First-principles data

At the transition-state theory on optB88-vdW//r2SCAN+rVV10 level, the reaction O-H* + MoCl5 → O-MoCl4* + HCl at a full inhibitor layer of CF3COOH (bound by CF3COOH + OH* → C2O2F3* + H2O; 3.4 per nm²) on amorphous SiO2 surface with an OH density of 4.1 nm⁻² (1.45 nm² slab cell, gas phase at 10 Pa) (remark: not checked against measurements; a higher saddle may lie on the way; one patch of a glass that a learned potential made; the slab has a lower form; with estimated vibrations) shows a log10 of the rate constant of the reaction from the adsorbed state in s⁻¹ (400 °C) of -4.7.

According to transition-state theory on optB88-vdW//r2SCAN+rVV10, the reaction [C11H19O2]* + HfCp(NMe2)3 → NMe2* + [C11H19O2]Hf(C5H5)(NMe2)2* (HfCp(NMe2)3 = (cyclopentadienyl)tris(dimethylamido)hafnium) at a full inhibitor layer of 2,2,6,6-tetramethyl-3,5-heptanedione (enol) (bound by Hthd + OH* → C11H19O2* + H2O; 1.7 per nm²) on amorphous HfO2 surface with an OH density of 6.7 nm⁻² (1.19 nm² slab cell, gas phase at 10 Pa) (remark: not checked against measurements; from a constrained structure, not a true saddle; one patch of a glass that a learned potential made; with estimated vibrations) has a log10 of the rate constant of the reaction from the adsorbed state in s⁻¹ (250 °C) of -36.1.

At the transition-state theory on HSE06-D3(BJ)//r2SCAN+rVV10 level, the reaction [C7H5O2]* + Ru(tmm)(CO)3 → [C7H5O2]Ru(tmm)(CO)2* + CO (Ru(tmm)(CO)3 = tricarbonyl(trimethylenemethane)ruthenium) at a full inhibitor layer of benzoic acid (bound by PhCOOH + NH2* → C7H5O2* + NH3; 4.3 per nm²) on amorphous Si3N4 with 4.3×10¹⁴ cm⁻² NH2 and 4.3×10¹⁴ cm⁻² NH (1.16 nm² slab cell, gas phase at 10 Pa) (remark: not checked against measurements; from a constrained structure, not a true saddle; its edge-sharing tetrahedra may be unusually reactive; one patch of a glass that a learned potential made; the slab has a lower form; with estimated vibrations) shows a log10 of the rate constant of the reaction from the adsorbed state in s⁻¹ (250 °C) of -41.3.

At the transition-state theory on optB88-vdW//r2SCAN+rVV10 level, the reaction [C5H4N]* + Hf(NMe2)4 → NMe2* + [C5H4N]Hf(NMe2)3* (Hf(NMe2)4 = tetrakis(dimethylamido)hafnium) at a full inhibitor layer of pyridine (bound by pyridine → C5H4N* + ½ H2; 4.7 per nm²), less one molecule per cell, on bare W(110) (1.48 nm² cell, gas at 10 Pa) (remark: not checked against measurements; from a constrained structure, not a true saddle; the true top may be higher; with estimated vibrations) shows a log10 of the rate constant of the reaction from the adsorbed state in s⁻¹ (250 °C) of -6.8.

At the transition-state theory on rev-vdW-DF2//r2SCAN+rVV10 level, the reaction [C2H5O]* + HfCl4 → Cl* + [C2H5O]HfCl3 at a full inhibitor layer of ethanol (bound by EtOH + OH* → C2H5O* + H2O; 5.4 per nm²), less one molecule per cell, on amorphous Al2O3 surface with an OH density of 7.2 nm⁻² (1.11 nm² slab cell, gas phase at 10 Pa) (remark: not checked against measurements; from a constrained structure, not a true saddle; one patch of a glass that a learned potential made; the products lie above the transition state; the slab has a lower form; with estimated vibrations) shows a log10 of the rate constant of the reaction from the adsorbed state in s⁻¹ (250 °C) of 2.7.

According to transition-state theory on optB88-vdW//r2SCAN+rVV10, the reaction [C6H6N]* + Hf(MeCp)2Me(OMe) → Me* + [C6H6N]Hf(MeCp)2(OMe)* (Hf(MeCp)2Me(OMe) = methoxo(methyl)bis(methylcyclopentadienyl)hafnium) at a full inhibitor layer of aniline (bound by aniline → C6H6N* + ½ H2; 1.9 per nm²) on Ru (0001), bare (1.57 nm² slab cell, gas phase at 10 Pa) (remark: not checked against measurements; with estimated vibrations) has a log10 of the rate constant of the reaction from the adsorbed state in s⁻¹ (250 °C) of 5.0.

At the transition-state theory on optB88-vdW//r2SCAN+rVV10 level, the reaction [C5H4N]* + HfCp(NMe2)3 → NMe2* + [C5H4N]Hf(C5H5)(NMe2)2* (HfCp(NMe2)3 = (cyclopentadienyl)tris(dimethylamido)hafnium) at a full inhibitor layer of pyridine (bound by pyridine → C5H4N* + ½ H2; 4.7 per nm²), less one molecule per cell, on Cu (111), bare (1.48 nm² slab cell, gas phase at 10 Pa) (remark: not checked against measurements; a surface atom is drawn up, over an unknown barrier; from a constrained structure, not a true saddle; with estimated vibrations) shows a log10 of the rate constant of the reaction from the adsorbed state in s⁻¹ (250 °C) of -15.8.

At the transition-state theory on rev-vdW-DF2//r2SCAN+rVV10 level, the reaction MeSH → SMe* + H* (by S-H scission; MeSH = methanethiol) on Mo (110), bare (1.12 nm² slab cell, gas phase at 10 Pa) (remark: this method missed its lab check on sticking probabilities; with estimated vibrations) shows a log10 of the rate constant of the reaction from the adsorbed state in s⁻¹ (250 °C) of 12.0.